| Formula | Case | Functional | Remark | Contribution of layer 3 from the bottom to the conduction band minimum [%] | Contribution of layer 4 from the bottom to the conduction band minimum [%] | Contribution of layer 5 from the bottom to the conduction band minimum [%] | Contribution of layer 6 from the bottom to the conduction band minimum [%] | Contribution of layer 7 from the bottom to the conduction band minimum [%] | Contribution of layer 8 from the bottom to the conduction band minimum [%] |
|---|---|---|---|---|---|---|---|---|---|
| rhombohedrally stacked 8-layer WS₂ with the layer sequence AbA BcB CaC AbA BcB CaC AbA BcB | sites lettered from the bottom, anions in capitals | HSE06 on r²SCAN+rVV10 geometries | not checked against measurements | 0.00 | 0.00 | 0.00 | 0.00 | 0.00 | 0.00 |
| rhombohedrally stacked 8-layer WSe₂ with the layer sequence AbA BcB CaC AbA BcB CaC AbA BcB | sites lettered from the bottom, anions in capitals | r²SCAN+rVV10 | not checked against measurements | 26 | 10 | 3 | 1 | 0.00 | 0.00 |